Calculated properties

[TM] MgScCu2 (space group Fm-3m): density of states N(E) averaged over approximately EF ± 0.2 eV = 0.657 states/eV per atom, Fermi velocity averaged over the Fermi surface = 5.056 10⁵ m/s
[LAK] Co2AgGa2 (space group P-3m1): density of states N(E) averaged over approximately EF ± 0.2 eV = 0.663 states/eV per atom, DOS spin polarization near EF = -46.18 %, maximum spin magnetic moment on a single atom = 1.671 μB
[WC] anti-CdI2-type dititanium monoxide (space group P-3m1): density of states N(E) averaged over approximately EF ± 0.2 eV = 0.354 states/eV per atom, Fermi velocity averaged over the Fermi surface = 3.888 10⁵ m/s
[r2SCAN] hexagonal tantalum heminitride (space group P-31m): density of states N(E) averaged over approximately EF ± 0.2 eV = 0.309 states/eV per atom
[LDA] Ga2Al2N3P (space group P3m1), -0.8% biaxial strain in the (0001) plane: density of states N(E) averaged over approximately EF ± 0.2 eV = 0.080 states/eV per atom, elastic strain energy = 1.619 meV per atom, average of the two in-plane principal stresses (tension taken as positive) = -2.525 GPa
[PBEsol+U+SOC] La3As2Bi (space group P-3m1), at the lattice parameters of Y3As2Bi: density of states N(E) averaged over approximately EF ± 0.2 eV = 0.281 states/eV per atom
[SCAN] Ni3ZnC (space group Pm-3m): density of states N(E) averaged over approximately EF ± 0.2 eV = 0.912 states/eV per atom
[LDA] NbPt3 (space group P4/mmm): density of states N(E) averaged over approximately EF ± 0.2 eV = 0.742 states/eV per atom, Fermi velocity averaged over the Fermi surface = 5.922 10⁵ m/s
[TM] Ta4W5 (space group P-3m1): density of states N(E) averaged over approximately EF ± 0.2 eV = 0.669 states/eV per atom
[rVV10] vanadium(IV) telluride (space group P-3m1): density of states N(E) averaged over approximately EF ± 0.2 eV = 0.879 states/eV per atom, Fermi velocity averaged over the Fermi surface = 1.849 10⁵ m/s, DOS spin polarization near EF = 73.74 %, maximum spin magnetic moment on a single atom = 1.359 μB
[vdW-DF-cx] Mn2FeSn (space group P4/mmm): density of states N(E) averaged over approximately EF ± 0.2 eV = 0.836 states/eV per atom, Fermi velocity averaged over the Fermi surface = 2.230 10⁵ m/s, DOS spin polarization near EF = 1.72 %, maximum spin magnetic moment on a single atom = 2.166 μB
[OFR2] NiAg7 (space group Fm-3m): density of states N(E) averaged over approximately EF ± 0.2 eV = 0.292 states/eV per atom
[optPBE-vdW] CdGaSn2 (space group P4/mmm) (remark: doubtful): density of states N(E) averaged over approximately EF ± 0.2 eV = 0.495 states/eV per atom, Fermi velocity averaged over the Fermi surface = 10.06 10⁵ m/s
[LDA (VWN)] W5GeSi4 (space group P4/mmm) (remark: doubtful): density of states N(E) averaged over approximately EF ± 0.2 eV = 0.913 states/eV per atom
[HSE06] SnS3 (space group P4/mmm) (remark: doubtful): density of states N(E) averaged over approximately EF ± 0.2 eV = 0.423 states/eV per atom, Fermi velocity averaged over the Fermi surface = 9.392 10⁵ m/s
[PBEsol] Ta3Ir5 (space group Amm2), at 3 GPa: density of states N(E) averaged over approximately EF ± 0.2 eV = 0.552 states/eV per atom
[optPBE-vdW] Ta2V2C3 (space group R3m): density of states N(E) averaged over approximately EF ± 0.2 eV = 0.534 states/eV per atom
[LDA+SOC] Zn2Ge (space group Fm-3m): density of states N(E) averaged over approximately EF ± 0.2 eV = 0.220 states/eV per atom, Fermi velocity averaged over the Fermi surface = 10.29 10⁵ m/s
[PBEsol] YPt3P (space group P4mm), -1% (001) biaxial strain: density of states N(E) averaged over approximately EF ± 0.2 eV = 0.416 states/eV per atom, elastic strain energy = 3.253 meV per atom, average of the two in-plane principal stresses (tension taken as positive) = -3.166 GPa
[MGGAC] β1-Cu3Al, +2% biaxial strain parallel to (111), zero out-of-plane strain: density of states N(E) averaged over approximately EF ± 0.2 eV = 0.263 states/eV per atom, Fermi velocity averaged over the Fermi surface = 12.07 10⁵ m/s
[HSE06] Nb2Ru2CN (space group Imm2): density of states N(E) averaged over approximately EF ± 0.2 eV = 0.630 states/eV per atom
[r²SCAN+SOC] cubic Laves phase NbCo2, +3% strain applied along the [111] axis: density of states N(E) averaged over approximately EF ± 0.2 eV = 1.504 states/eV per atom, elastic strain energy = 11.59 meV per atom, axial stress under uniaxial loading (tensile positive) = 9.593 GPa
[PBEsol] SrPdAl3 (space group I4mm), +3.38% shear strain between [001] and [110]: density of states N(E) averaged over approximately EF ± 0.2 eV = 0.459 states/eV per atom, elastic strain energy = 2.891 meV per atom, shear component of the stress tensor = 1.373 GPa
[LDA] HfTaCSb (space group P63mc), on the lattice of HfZrCSb: density of states N(E) averaged over approximately EF ± 0.2 eV = 0.449 states/eV per atom